Calculated properties

| Crystal | System | Theory | Remark | Mean bond length ⟨Re–O_oxo⟩ [Å] | Average rhenium–hydroxide bond distance [Å] | Mean rhenium–oxygen distance for inner-sphere water ligands [Å] | Average number of H-bonds donated to outer-shell waters | Average number of H-bonds accepted from outer-shell waters |
|---|---|---|---|---|---|---|---|---|
| [ReO3(OH)(H2O)](aq) | trigonal bipyramidal, spin multiplicity 1 | B3LYP-D4/C-PCM with 12 explicit outer waters | a species may have a lower form | 1.722 | 1.851 | 2.382 | 3 | 3 |